Relaxed structures from a DFT study of Mn substituting for Al at the Σ7 (321)[-111] symmetric tilt grain boundary in CsCl-type RuAl

They can include metastable forms and reference structures, such as a clean host or a free molecule. Learned potentials proposed many of the starting structures, and made any amorphous part.

A periodic cell (Al89MnRu90, net moment 1.5 μB), relaxed in r2SCAN with the first 24 atoms held:
180
Lattice="8.6113 -6.4441 0 6.889 6.4441 0 0 0 24.3946" pbc="T T T"
Ru 3.424 -1.049 1.202
Ru 8.591 -1.049 1.202
Ru 13.757 -1.049 1.202
Al 6.037 -1.088 1.291
Al 11.203 -1.088 1.291
Al 7.759 5.356 1.291
Al 5.936 -0.895 22.916
Al 11.103 -0.895 22.916
Al 7.659 5.549 22.916
Ru 3.324 -0.909 22.984
Ru 8.491 -0.909 22.984
Ru 13.658 -0.909 22.984
Al 4.276 -3.051 24.081
Al 9.443 -3.051 24.081
Al 5.999 3.393 24.081
Ru 6.864 -3.088 24.207
Ru 12.03 -3.088 24.207
Ru 8.586 3.356 24.207
Al 7.646 -5.486 24.324
Al 4.201 0.958 24.324
Al 9.368 0.958 24.324
Ru 1.652 1.001 24.379
Ru 6.818 1.001 24.379
Ru 11.985 1.001 24.379
Ru 8.754 -5.129 2.075
Ru 5.31 1.316 2.076
Ru 10.476 1.316 2.075
Al 2.759 1.311 2.184
Al 7.926 1.312 2.184
Al 13.092 1.311 2.184
Ru 5.092 -2.876 2.709
Ru 10.258 -2.877 2.708
Ru 6.813 3.568 2.71
Al 7.678 -2.846 2.757
Al 4.235 3.599 2.763
Al 9.402 3.599 2.763
Ru 1.732 -0.541 3.622
Al 4.326 -0.541 3.635
Ru 6.898 -0.539 3.622
Al 9.493 -0.539 3.632
Ru 12.066 -0.54 3.623
Al 14.661 -0.54 3.637
Ru 6.951 -4.654 4.463
Al 9.542 -4.67 4.487
Ru 3.506 1.788 4.462
Al 6.097 1.777 4.489
Ru 8.673 1.79 4.464
Al 11.265 1.778 4.486
Ru 3.441 -2.376 5.18
Al 6.009 -2.38 5.165
Ru 8.606 -2.377 5.172
Al 11.175 -2.383 5.162
Ru 5.163 4.07 5.181
Al 7.73 4.064 5.167
Al 2.606 -0.07 6.012
Ru 5.191 -0.069 6.014
Al 7.775 -0.069 6.015
Ru 10.359 -0.067 6.008
Al 12.943 -0.066 6.016
Ru 6.913 6.377 6.018
Al 7.814 -4.201 6.867
Ru 10.383 -4.207 6.852
Al 4.37 2.244 6.861
Ru 6.941 2.238 6.856
Al 9.537 2.242 6.867
Ru 12.107 2.241 6.852
Al 9.467 -1.912 7.535
Al 4.306 -1.91 7.561
Ru 6.898 -1.92 7.576
Ru 12.059 -1.917 7.572
Al 6.03 4.539 7.563
Ru 8.621 4.524 7.578
Al 0.879 0.383 8.403
Ru 3.474 0.394 8.399
Al 6.052 0.378 8.396
Ru 8.652 0.39 8.411
Al 11.217 0.386 8.386
Ru 13.804 0.404 8.415
Al 11.324 -3.723 9.24
Al 6.154 -3.716 9.253
Ru 8.73 -3.704 9.301
Ru 5.279 2.718 9.283
Al 7.876 2.731 9.253
Ru 10.448 2.716 9.296
Al 2.508 -1.463 9.903
Al 7.677 -1.459 9.903
Al 12.845 -1.478 9.892
Ru 5.119 -1.484 9.972
Ru 10.299 -1.485 9.972
Ru 6.838 4.963 9.982
Al 7.819 -5.517 10.721
Al 4.376 0.924 10.708
Al 9.535 0.941 10.73
Ru 12.132 0.921 10.823
Ru 1.811 0.964 10.792
Ru 6.975 0.961 10.791
Ru 6.888 -3.34 12.05
Al 9.486 -3.34 12.005
Ru 3.45 3.109 12.022
Al 6.049 3.114 11.984
Al 11.209 3.1 11.976
Al 6.08 -0.929 12.12
Ru 8.641 -0.939 12.141
Mn 11.182 -0.928 12.145
Ru 13.72 -0.948 12.146
Ru 8.618 3.126 12.053
Al 7.793 5.527 12.124
Ru 3.467 -0.945 12.152
Ru 6.928 1.049 13.404
Ru 12.095 1.024 13.384
Ru 1.769 1.05 13.405
Al 7.779 -5.397 13.49
Al 4.33 1.059 13.491
Al 9.491 1.054 13.473
Ru 5.045 -1.353 14.272
Ru 10.217 -1.358 14.298
Al 7.598 -1.326 14.348
Ru 6.764 5.088 14.266
Al 2.427 -1.336 14.358
Al 12.761 -1.342 14.369
Ru 8.704 -3.563 14.895
Ru 10.418 2.85 14.895
Ru 5.25 2.859 14.913
Al 6.117 -3.603 14.97
Al 11.285 -3.618 14.98
Al 7.837 2.834 14.961
Al 0.841 0.525 15.82
Ru 3.438 0.525 15.817
Al 6.012 0.522 15.825
Ru 8.615 0.522 15.807
Al 11.18 0.532 15.842
Ru 13.768 0.536 15.805
Ru 6.84 -1.786 16.649
Al 4.247 -1.782 16.678
Al 9.406 -1.783 16.719
Ru 12 -1.787 16.658
Al 5.97 4.67 16.68
Ru 8.561 4.654 16.651
Al 7.763 -4.062 17.358
Ru 10.329 -4.074 17.377
Al 4.318 2.38 17.361
Ru 6.887 2.372 17.37
Al 9.486 2.378 17.355
Ru 12.053 2.376 17.377
Ru 8.583 -6.367 18.206
Al 2.556 0.072 18.207
Ru 5.139 0.074 18.209
Al 7.725 0.075 18.206
Ru 10.307 0.078 18.218
Al 12.893 0.077 18.205
Ru 3.388 -2.232 19.046
Al 5.959 -2.232 19.045
Ru 5.11 4.213 19.047
Al 7.68 4.211 19.045
Ru 8.552 -2.234 19.06
Al 11.125 -2.236 19.051
Ru 6.876 -4.51 19.77
Al 9.466 -4.526 19.764
Ru 3.432 1.932 19.77
Al 6.021 1.921 19.759
Ru 8.598 1.934 19.768
Al 11.188 1.923 19.765
Ru 1.679 -0.384 20.593
Al 4.271 -0.366 20.593
Ru 6.845 -0.382 20.593
Al 9.437 -0.363 20.598
Ru 12.013 -0.383 20.593
Al 14.605 -0.365 20.592
Al 9.349 3.737 21.45
Ru 5.057 -2.694 21.47
Al 7.624 -2.708 21.458
Ru 10.223 -2.695 21.472
Al 4.182 3.737 21.45
Ru 6.779 3.75 21.469
Al 2.627 1.488 22.094
Al 7.794 1.489 22.094
Al 12.96 1.487 22.094
Ru 8.636 -4.947 22.177
Ru 5.192 1.499 22.176
Ru 10.358 1.5 22.177

A periodic cell (Al89MnRu90, net moment 1.8 μB), relaxed in r2SCAN with the first 24 atoms held:
180
Lattice="8.6113 -6.4441 0 6.889 6.4441 0 0 0 24.3946" pbc="T T T"
Ru 3.424 -1.049 1.202
Ru 8.591 -1.049 1.202
Ru 13.757 -1.049 1.202
Al 6.037 -1.088 1.291
Al 11.203 -1.088 1.291
Al 7.759 5.356 1.291
Al 5.936 -0.895 22.916
Al 11.103 -0.895 22.916
Al 7.659 5.549 22.916
Ru 3.324 -0.909 22.984
Ru 8.491 -0.909 22.984
Ru 13.658 -0.909 22.984
Al 4.276 -3.051 24.081
Al 9.443 -3.051 24.081
Al 5.999 3.393 24.081
Ru 6.864 -3.088 24.207
Ru 12.03 -3.088 24.207
Ru 8.586 3.356 24.207
Al 7.646 -5.486 24.324
Al 4.201 0.958 24.324
Al 9.368 0.958 24.324
Ru 1.652 1.001 24.379
Ru 6.818 1.001 24.379
Ru 11.985 1.001 24.379
Ru 8.759 -5.133 2.076
Ru 5.315 1.311 2.075
Ru 10.481 1.309 2.076
Al 2.764 1.307 2.184
Al 7.93 1.305 2.186
Al 13.097 1.306 2.185
Ru 5.098 -2.883 2.707
Ru 10.266 -2.883 2.707
Ru 6.821 3.561 2.707
Al 7.687 -2.849 2.763
Al 4.242 3.593 2.76
Al 9.409 3.592 2.762
Al 9.5 -0.55 3.636
Ru 1.739 -0.547 3.62
Al 4.335 -0.549 3.635
Ru 6.904 -0.548 3.625
Ru 12.073 -0.548 3.622
Al 14.668 -0.548 3.633
Ru 6.962 -4.664 4.461
Al 9.554 -4.674 4.488
Ru 3.517 1.779 4.461
Al 6.107 1.766 4.489
Ru 8.682 1.778 4.464
Al 11.274 1.767 4.487
Ru 3.454 -2.386 5.178
Al 6.021 -2.39 5.166
Ru 8.623 -2.388 5.184
Al 11.188 -2.395 5.166
Ru 5.177 4.059 5.176
Al 7.745 4.052 5.165
Al 2.619 -0.084 6.006
Ru 5.198 -0.078 6.021
Al 7.787 -0.084 6.013
Ru 10.373 -0.082 6.016
Al 12.955 -0.082 6.01
Ru 6.931 6.367 6.012
Ru 12.122 2.225 6.849
Al 7.832 -4.214 6.861
Ru 10.407 -4.227 6.862
Al 4.383 2.23 6.855
Ru 6.951 2.227 6.855
Al 9.549 2.23 6.861
Al 6.052 4.53 7.547
Al 4.32 -1.922 7.554
Ru 6.91 -1.938 7.581
Al 9.49 -1.927 7.566
Ru 12.083 -1.937 7.575
Ru 8.641 4.517 7.578
Al 0.903 0.359 8.403
Ru 3.509 0.393 8.441
Al 6.074 0.365 8.399
Ru 8.662 0.378 8.405
Al 11.237 0.366 8.397
Ru 13.83 0.377 8.396
Al 6.17 -3.747 9.245
Al 7.895 2.71 9.241
Ru 8.739 -3.755 9.288
Al 11.338 -3.725 9.27
Ru 5.295 2.7 9.274
Ru 10.462 2.712 9.278
Al 2.533 -1.483 9.914
Al 7.707 -1.495 9.9
Al 12.866 -1.477 9.899
Ru 5.132 -1.489 9.964
Ru 10.309 -1.493 9.976
Ru 6.851 4.933 9.978
Al 7.83 -5.543 10.718
Al 9.582 0.913 10.715
Ru 1.85 0.927 10.795
Mn 4.415 0.907 10.776
Ru 7.005 0.928 10.767
Ru 12.174 0.929 10.785
Al 9.489 -3.372 11.933
Al 6.041 3.052 11.935
Al 11.217 3.062 11.914
Ru 6.908 -3.343 12.021
Ru 3.45 3.108 12.026
Ru 8.627 3.088 12.006
Al 6.12 -0.941 12.106
Al 11.278 -0.929 12.123
Al 7.836 5.486 12.124
Ru 3.509 -0.992 12.191
Ru 8.665 -0.967 12.163
Ru 13.829 -0.987 12.171
Ru 1.739 1.038 13.4
Ru 6.9 1.044 13.401
Ru 12.075 1.052 13.405
Al 7.74 -5.366 13.489
Al 4.295 1.097 13.477
Al 9.461 1.082 13.488
Ru 5.014 -1.313 14.251
Ru 10.185 -1.322 14.264
Ru 6.739 5.126 14.272
Al 2.391 -1.312 14.388
Al 7.57 -1.312 14.365
Al 12.733 -1.307 14.376
Ru 8.671 -3.566 14.901
Ru 5.223 2.885 14.908
Ru 10.388 2.879 14.904
Al 6.083 -3.591 14.956
Al 11.25 -3.595 14.954
Al 7.803 2.847 14.957
Al 0.825 0.547 15.831
Ru 3.42 0.547 15.812
Al 5.991 0.55 15.825
Ru 8.585 0.547 15.814
Al 11.157 0.546 15.826
Ru 13.753 0.548 15.819
Ru 6.812 -1.775 16.649
Al 4.223 -1.765 16.675
Al 9.389 -1.764 16.676
Ru 11.979 -1.777 16.656
Al 5.944 4.68 16.683
Ru 8.534 4.665 16.662
Ru 10.318 -4.056 17.373
Al 7.751 -4.048 17.357
Al 4.306 2.393 17.357
Ru 6.873 2.387 17.375
Al 9.473 2.393 17.357
Ru 12.039 2.387 17.373
Ru 8.57 -6.358 18.21
Al 2.544 0.087 18.206
Ru 5.125 0.085 18.206
Al 7.71 0.085 18.205
Ru 10.292 0.085 18.208
Al 12.877 0.085 18.208
Ru 3.378 -2.221 19.046
Al 5.949 -2.225 19.047
Ru 8.544 -2.221 19.046
Ru 5.099 4.222 19.048
Al 11.115 -2.225 19.051
Al 7.67 4.219 19.054
Ru 6.867 -4.503 19.769
Al 9.456 -4.514 19.761
Ru 3.422 1.942 19.769
Al 6.011 1.928 19.761
Ru 8.589 1.94 19.769
Al 11.178 1.929 19.761
Ru 1.672 -0.375 20.593
Al 4.264 -0.358 20.593
Ru 6.839 -0.376 20.592
Al 9.431 -0.358 20.593
Ru 12.005 -0.375 20.594
Al 14.597 -0.358 20.595
Al 7.621 -2.702 21.449
Al 9.343 3.742 21.449
Ru 5.051 -2.689 21.468
Ru 10.217 -2.689 21.469
Al 4.176 3.742 21.45
Ru 6.774 3.754 21.47
Al 2.624 1.492 22.095
Al 7.791 1.492 22.095
Al 12.958 1.493 22.096
Ru 8.633 -4.941 22.176
Ru 5.189 1.503 22.176
Ru 10.356 1.503 22.176

A periodic cell (Al89MnRu90, net moment 2.1 μB), relaxed in r2SCAN with the first 24 atoms held:
180
Lattice="8.6113 -6.4441 0 6.889 6.4441 0 0 0 24.3946" pbc="T T T"
Ru 3.424 -1.049 1.202
Ru 8.591 -1.049 1.202
Ru 13.757 -1.049 1.202
Al 6.037 -1.088 1.291
Al 11.203 -1.088 1.291
Al 7.759 5.356 1.291
Al 5.936 -0.895 22.916
Al 11.103 -0.895 22.916
Al 7.659 5.549 22.916
Ru 3.324 -0.909 22.984
Ru 8.491 -0.909 22.984
Ru 13.658 -0.909 22.984
Al 4.276 -3.051 24.081
Al 9.443 -3.051 24.081
Al 5.999 3.393 24.081
Ru 6.864 -3.088 24.207
Ru 12.03 -3.088 24.207
Ru 8.586 3.356 24.207
Al 7.646 -5.486 24.324
Al 4.201 0.958 24.324
Al 9.368 0.958 24.324
Ru 1.652 1.001 24.379
Ru 6.818 1.001 24.379
Ru 11.985 1.001 24.379
Ru 8.757 -5.13 2.076
Ru 5.313 1.315 2.075
Ru 10.479 1.317 2.075
Al 2.762 1.309 2.183
Al 7.928 1.312 2.184
Al 13.096 1.311 2.183
Ru 5.094 -2.879 2.707
Ru 10.259 -2.88 2.704
Ru 6.815 3.567 2.711
Al 7.681 -2.847 2.762
Al 4.239 3.598 2.763
Al 9.404 3.599 2.766
Ru 1.733 -0.54 3.624
Al 4.329 -0.543 3.634
Ru 6.902 -0.541 3.622
Al 9.498 -0.54 3.633
Ru 12.069 -0.54 3.62
Al 14.664 -0.543 3.639
Ru 6.953 -4.658 4.461
Al 9.544 -4.67 4.491
Ru 3.51 1.785 4.46
Al 6.101 1.775 4.488
Ru 8.677 1.784 4.463
Al 11.267 1.774 4.49
Al 11.177 -2.387 5.146
Ru 3.449 -2.377 5.182
Al 6.015 -2.386 5.162
Ru 8.616 -2.375 5.176
Ru 5.168 4.067 5.186
Al 7.739 4.059 5.166
Al 2.61 -0.07 6.014
Ru 5.196 -0.074 6.011
Al 7.78 -0.073 6.014
Ru 10.369 -0.079 6.017
Al 12.946 -0.074 6.007
Ru 6.915 6.375 6.023
Al 7.829 -4.197 6.852
Ru 10.398 -4.199 6.857
Al 4.377 2.236 6.854
Ru 6.944 2.234 6.856
Al 9.541 2.239 6.859
Ru 12.119 2.23 6.857
Al 4.313 -1.912 7.562
Ru 6.902 -1.929 7.573
Al 9.474 -1.91 7.559
Ru 12.069 -1.926 7.576
Al 6.037 4.528 7.568
Ru 8.627 4.521 7.578
Al 0.891 0.381 8.399
Ru 3.485 0.399 8.401
Al 6.057 0.363 8.391
Ru 8.65 0.39 8.405
Al 11.22 0.375 8.401
Ru 13.801 0.372 8.409
Al 7.875 2.727 9.249
Al 6.153 -3.72 9.253
Ru 8.721 -3.723 9.28
Al 11.322 -3.715 9.272
Ru 5.269 2.724 9.281
Ru 10.446 2.713 9.281
Al 2.536 -1.467 9.899
Al 7.675 -1.468 9.9
Mn 12.88 -1.472 9.925
Ru 5.125 -1.485 9.978
Ru 10.309 -1.48 9.967
Ru 6.859 4.964 9.97
Al 7.831 -5.52 10.717
Al 4.379 0.923 10.722
Al 9.542 0.933 10.721
Ru 1.822 0.94 10.792
Ru 12.163 0.941 10.782
Ru 6.975 0.955 10.778
Al 9.488 -3.362 11.943
Al 6.034 3.106 11.931
Ru 6.897 -3.334 12.035
Ru 8.617 3.11 12.033
Al 11.207 3.083 11.951
Ru 8.66 -0.959 12.147
Al 6.105 -0.928 12.121
Al 11.275 -0.94 12.118
Ru 3.451 3.097 12.062
Al 7.815 5.512 12.126
Ru 3.484 -0.964 12.168
Ru 13.813 -0.935 12.169
Ru 1.754 1.046 13.408
Ru 6.922 1.055 13.399
Ru 12.084 1.054 13.399
Al 7.761 -5.367 13.491
Al 4.318 1.067 13.496
Al 9.48 1.065 13.494
Ru 5.031 -1.339 14.268
Ru 10.198 -1.345 14.267
Ru 6.745 5.083 14.269
Al 2.409 -1.325 14.371
Al 7.586 -1.322 14.359
Al 12.745 -1.328 14.367
Ru 8.688 -3.576 14.911
Ru 5.246 2.867 14.916
Ru 10.407 2.871 14.909
Al 6.103 -3.604 14.962
Al 11.272 -3.606 14.964
Al 7.831 2.834 14.97
Al 0.832 0.528 15.826
Ru 3.43 0.533 15.819
Al 6.005 0.53 15.825
Ru 8.597 0.534 15.818
Al 11.169 0.532 15.822
Ru 13.763 0.532 15.814
Al 4.24 -1.774 16.681
Ru 6.83 -1.785 16.652
Al 9.406 -1.773 16.681
Ru 11.995 -1.785 16.656
Al 5.96 4.673 16.687
Ru 8.552 4.661 16.661
Al 7.759 -4.061 17.358
Ru 10.326 -4.067 17.374
Al 4.314 2.385 17.361
Ru 6.881 2.378 17.376
Al 9.482 2.384 17.36
Ru 12.048 2.377 17.374
Ru 8.58 -6.365 18.212
Al 2.554 0.08 18.21
Ru 5.136 0.078 18.209
Al 7.72 0.078 18.208
Ru 10.303 0.078 18.209
Al 12.888 0.079 18.207
Ru 3.385 -2.228 19.048
Al 5.956 -2.231 19.047
Ru 8.551 -2.229 19.047
Al 11.122 -2.232 19.049
Ru 5.106 4.216 19.05
Al 7.677 4.212 19.052
Ru 6.873 -4.508 19.77
Al 9.463 -4.519 19.763
Ru 3.429 1.937 19.771
Al 6.018 1.923 19.763
Ru 8.596 1.936 19.77
Al 11.185 1.923 19.762
Ru 1.677 -0.38 20.594
Al 4.269 -0.362 20.594
Ru 6.843 -0.38 20.593
Al 9.436 -0.363 20.594
Ru 12.01 -0.38 20.593
Al 14.602 -0.362 20.595
Ru 5.055 -2.693 21.469
Al 7.624 -2.705 21.451
Ru 10.222 -2.692 21.471
Al 4.18 3.739 21.452
Al 9.347 3.739 21.451
Ru 6.777 3.751 21.471
Al 2.627 1.49 22.095
Al 7.794 1.49 22.095
Al 12.96 1.49 22.095
Ru 8.636 -4.944 22.177
Ru 5.192 1.5 22.177
Ru 10.358 1.5 22.176

A periodic cell (Al89MnRu90, net moment 1.9 μB), relaxed in r2SCAN with the first 24 atoms held:
180
Lattice="8.6113 -6.4441 0 6.889 6.4441 0 0 0 24.3946" pbc="T T T"
Ru 3.424 -1.049 1.202
Ru 8.591 -1.049 1.202
Ru 13.757 -1.049 1.202
Al 6.037 -1.088 1.291
Al 11.203 -1.088 1.291
Al 7.759 5.356 1.291
Al 5.936 -0.895 22.916
Al 11.103 -0.895 22.916
Al 7.659 5.549 22.916
Ru 3.324 -0.909 22.984
Ru 8.491 -0.909 22.984
Ru 13.658 -0.909 22.984
Al 4.276 -3.051 24.081
Al 9.443 -3.051 24.081
Al 5.999 3.393 24.081
Ru 6.864 -3.088 24.207
Ru 12.03 -3.088 24.207
Ru 8.586 3.356 24.207
Al 7.646 -5.486 24.324
Al 4.201 0.958 24.324
Al 9.368 0.958 24.324
Ru 1.652 1.001 24.379
Ru 6.818 1.001 24.379
Ru 11.985 1.001 24.379
Ru 8.754 -5.124 2.075
Ru 5.31 1.32 2.074
Ru 10.476 1.32 2.075
Al 2.76 1.316 2.184
Al 7.926 1.316 2.184
Al 13.093 1.316 2.183
Ru 5.09 -2.873 2.711
Ru 10.257 -2.873 2.71
Ru 6.812 3.571 2.71
Al 7.679 -2.841 2.764
Al 4.234 3.603 2.764
Al 9.401 3.603 2.764
Ru 1.731 -0.534 3.622
Al 4.327 -0.534 3.636
Ru 6.898 -0.534 3.623
Al 9.493 -0.534 3.635
Ru 12.065 -0.534 3.622
Al 14.659 -0.534 3.635
Al 9.541 -4.661 4.487
Ru 6.95 -4.649 4.463
Ru 3.506 1.795 4.463
Al 6.096 1.782 4.488
Ru 8.672 1.795 4.463
Al 11.263 1.784 4.487
Ru 3.441 -2.368 5.181
Al 6.008 -2.374 5.166
Ru 8.607 -2.368 5.18
Al 11.174 -2.375 5.162
Ru 5.163 4.076 5.18
Al 7.73 4.069 5.164
Al 2.608 -0.059 6.013
Ru 5.192 -0.061 6.016
Al 7.774 -0.061 6.014
Ru 10.359 -0.06 6.014
Al 12.942 -0.06 6.015
Ru 6.915 6.384 6.014
Al 7.812 -4.193 6.864
Ru 10.383 -4.196 6.854
Ru 6.938 2.248 6.855
Ru 12.105 2.248 6.854
Al 4.37 2.251 6.866
Al 9.535 2.252 6.864
Al 4.305 -1.898 7.561
Ru 6.896 -1.91 7.578
Al 9.471 -1.895 7.557
Ru 12.06 -1.912 7.57
Al 6.026 4.548 7.557
Ru 8.617 4.536 7.572
Al 0.879 0.391 8.402
Ru 3.474 0.405 8.406
Al 6.049 0.391 8.403
Ru 8.639 0.407 8.406
Al 11.212 0.392 8.4
Ru 13.807 0.407 8.409
Al 11.321 -3.709 9.25
Al 7.877 2.735 9.249
Al 6.15 -3.703 9.252
Ru 8.725 -3.702 9.283
Ru 5.284 2.737 9.292
Ru 10.441 2.737 9.289
Al 2.494 -1.452 9.899
Al 12.822 -1.456 9.887
Al 7.668 -1.445 9.909
Ru 5.109 -1.469 9.978
Ru 10.272 -1.473 9.977
Ru 6.821 4.966 9.98
Al 7.821 -5.47 10.718
Al 9.533 0.945 10.72
Al 4.374 0.95 10.722
Ru 1.811 0.968 10.795
Ru 6.973 0.978 10.803
Ru 12.136 0.974 10.792
Al 9.483 -3.349 12.008
Al 11.2 3.095 11.992
Ru 6.888 -3.328 12.067
Ru 3.474 -0.946 12.141
Al 6.095 -0.92 12.123
Al 11.262 -0.927 12.121
Ru 13.794 -0.916 12.108
Ru 3.451 3.11 12.061
Al 6.032 3.116 12.069
Ru 8.609 3.121 12.068
Al 7.798 5.526 12.123
Ru 8.652 -0.946 12.164
Ru 1.764 1.038 13.411
Ru 6.92 1.043 13.427
Ru 12.108 1.042 13.412
Al 7.775 -5.412 13.496
Al 4.323 1.047 13.496
Al 9.488 1.061 13.491
Ru 5.044 -1.362 14.268
Ru 10.238 -1.354 14.277
Mn 12.803 -1.361 14.315
Ru 6.785 5.075 14.277
Al 2.446 -1.339 14.36
Al 7.59 -1.344 14.361
Ru 8.687 -3.592 14.911
Al 11.28 -3.608 14.944
Ru 10.416 2.85 14.914
Ru 5.237 2.851 14.921
Al 6.112 -3.617 14.965
Al 7.833 2.83 14.97
Al 0.839 0.515 15.824
Ru 3.436 0.527 15.82
Al 6.008 0.499 15.836
Ru 8.605 0.518 15.815
Al 11.174 0.516 15.82
Ru 13.752 0.494 15.804
Ru 12.006 -1.795 16.648
Al 4.249 -1.784 16.68
Ru 6.839 -1.801 16.656
Al 9.41 -1.785 16.679
Ru 8.563 4.649 16.652
Al 5.973 4.654 16.672
Al 7.772 -4.066 17.366
Ru 10.338 -4.069 17.368
Al 4.32 2.371 17.369
Ru 6.886 2.365 17.371
Al 9.487 2.373 17.362
Ru 12.059 2.362 17.37
Ru 8.58 -6.372 18.2
Al 2.555 0.071 18.208
Ru 5.14 0.068 18.213
Al 7.727 0.068 18.207
Ru 10.312 0.062 18.205
Al 12.892 0.068 18.211
Ru 3.391 -2.237 19.047
Al 5.961 -2.241 19.05
Ru 8.558 -2.234 19.049
Ru 5.11 4.209 19.04
Al 7.685 4.205 19.046
Al 11.125 -2.242 19.061
Ru 6.877 -4.516 19.77
Al 9.465 -4.528 19.758
Ru 3.432 1.928 19.772
Al 6.022 1.918 19.762
Ru 8.6 1.928 19.769
Al 11.188 1.915 19.759
Ru 1.678 -0.385 20.591
Al 4.271 -0.37 20.596
Ru 6.846 -0.386 20.593
Al 9.439 -0.367 20.594
Ru 12.014 -0.386 20.594
Al 14.606 -0.369 20.59
Al 4.184 3.735 21.45
Al 9.349 3.736 21.449
Ru 5.059 -2.698 21.473
Al 7.627 -2.709 21.451
Ru 10.224 -2.698 21.474
Ru 6.78 3.748 21.469
Al 2.627 1.485 22.095
Al 7.795 1.487 22.094
Al 12.962 1.485 22.094
Ru 8.638 -4.947 22.176
Ru 5.193 1.497 22.176
Ru 10.36 1.498 22.177
